Calculated properties

r2SCAN meta-GGA gives La$_5$Co$_2$Al$_3$ [Cmcm] a CIELAB lightness of 81, a CIELAB red-green coordinate a* of -1, a b* (CIELAB color) of 3 and a metric chroma C*$_{ab}$ of 3.
r2SCAN meta-GGA predicts that NbMn4Rh [F-43m] has a CIELAB lightness of 81, a CIELAB red-green coordinate a* of 2, a b* (CIELAB color) of 2 and a metric chroma C*$_{ab}$ of 3.
r²SCAN+rVV10 predicts that PtAsBr [P4$_2$/mmc] has a CIELAB lightness of 74, a CIELAB red-green coordinate a* of 0.00, a b* (CIELAB color) of 1 and a metric chroma C*$_{ab}$ of 1.
r2SCAN meta-GGA gives PdCuIn4 [I422] a CIELAB lightness of 86, a CIELAB red-green coordinate a* of 0.00, a b* (CIELAB color) of -1 and a metric chroma C*$_{ab}$ of 1.
r2SCAN meta-GGA predicts that Sr$_2$PtZn$_3$Ga$_4$ [P$\bar{4}$m2] has a CIELAB lightness of 83, a CIELAB red-green coordinate a* of 3, a b* (CIELAB color) of 11 and a metric chroma C*$_{ab}$ of 11.
r2SCAN meta-GGA predicts that TaNb$_6$Zn [Amm2] has a CIELAB lightness of 84, a CIELAB red-green coordinate a* of 0.00, a b* (CIELAB color) of 6 and a metric chroma C*$_{ab}$ of 6.
r2SCAN meta-GGA gives diiron silicide [P$\bar{6}$2m] a CIELAB lightness of 81, a CIELAB red-green coordinate a* of 0.00, a b* (CIELAB color) of 4 and a metric chroma C*$_{ab}$ of 4.
r²SCAN+rVV10 gives Y4GaSbTe2 [P2/m] a CIELAB lightness of 64, a CIELAB red-green coordinate a* of 1, a b* (CIELAB color) of -1 and a metric chroma C*$_{ab}$ of 1.
r2SCAN meta-GGA predicts that SrCa$_2$Au$_3$ [Cmmm] has a CIELAB lightness of 69, a CIELAB red-green coordinate a* of 20, a b* (CIELAB color) of 7 and a metric chroma C*$_{ab}$ of 22.
r2SCAN meta-GGA gives HfNb$_2$Sb [Cmcm] a CIELAB lightness of 77, a CIELAB red-green coordinate a* of 3, a b* (CIELAB color) of 0.00 and a metric chroma C*$_{ab}$ of 3.
r2SCAN meta-GGA predicts that GdMnB$_4$ [Pbam] has a CIELAB lightness of 72, a CIELAB red-green coordinate a* of 0.00, a b* (CIELAB color) of 2 and a metric chroma C*$_{ab}$ of 2.
r2SCAN meta-GGA predicts that SrYbZn$_2$O$_2$S$_2$ [P3m1] has a CIELAB lightness of 44, a CIELAB red-green coordinate a* of 9, a b* (CIELAB color) of -1 and a metric chroma C*$_{ab}$ of 9.
r2SCAN meta-GGA gives Y$_2$CuAl [Amm2] a CIELAB lightness of 79, a CIELAB red-green coordinate a* of -1, a b* (CIELAB color) of 20 and a metric chroma C*$_{ab}$ of 20.
r2SCAN meta-GGA gives Y2Pd4Zn3 [Cmce] a CIELAB lightness of 79, a CIELAB red-green coordinate a* of 2, a b* (CIELAB color) of 6 and a metric chroma C*$_{ab}$ of 6.
r2SCAN meta-GGA predicts that Ti$_2$Ir$_2$Au [P4/mbm] has a CIELAB lightness of 79, a CIELAB red-green coordinate a* of -1, a b* (CIELAB color) of 5 and a metric chroma C*$_{ab}$ of 5.
r2SCAN meta-GGA predicts that RhPtGe2 [Pmc21] has a CIELAB lightness of 77, a CIELAB red-green coordinate a* of -2, a b* (CIELAB color) of -1 and a metric chroma C*$_{ab}$ of 2.
r2SCAN meta-GGA predicts that YCoBN [P4/nmm] has a CIELAB lightness of 69, a CIELAB red-green coordinate a* of 3, a b* (CIELAB color) of 0.00 and a metric chroma C*$_{ab}$ of 3.
r2SCAN meta-GGA predicts that La$_2$RuIn [Cmcm] has a CIELAB lightness of 78, a CIELAB red-green coordinate a* of 0.00, a b* (CIELAB color) of 2 and a metric chroma C*$_{ab}$ of 2.
r2SCAN meta-GGA gives Ca$_2$Au$_6$Ge [P$\bar{3}$m1] a CIELAB lightness of 87, a CIELAB red-green coordinate a* of -3, a b* (CIELAB color) of 6 and a metric chroma C*$_{ab}$ of 6.
r2SCAN meta-GGA predicts that Sc2IrZn [P4/mmm] has a CIELAB lightness of 74, a CIELAB red-green coordinate a* of 1, a b* (CIELAB color) of 0.00 and a metric chroma C*$_{ab}$ of 1.
r2SCAN meta-GGA gives LaZn$_3$Ga$_4$ [P4/mmm] a CIELAB lightness of 83, a CIELAB red-green coordinate a* of -1, a b* (CIELAB color) of -2 and a metric chroma C*$_{ab}$ of 3.
r2SCAN meta-GGA gives Ba$_2$Pd$_5$Pt$_5$ [Pmmm] a CIELAB lightness of 82, a CIELAB red-green coordinate a* of 0.00, a b* (CIELAB color) of 0.00 and a metric chroma C*$_{ab}$ of 0.00.
r2SCAN meta-GGA gives BaAg$_3$Sn [I4mm] a CIELAB lightness of 81, a CIELAB red-green coordinate a* of 1, a b* (CIELAB color) of -1 and a metric chroma C*$_{ab}$ of 1.
r2SCAN meta-GGA predicts that Mg$_4$Pt$_2$InSi [P$\bar{6}$m2] has a CIELAB lightness of 77, a CIELAB red-green coordinate a* of 5, a b* (CIELAB color) of 7 and a metric chroma C*$_{ab}$ of 8.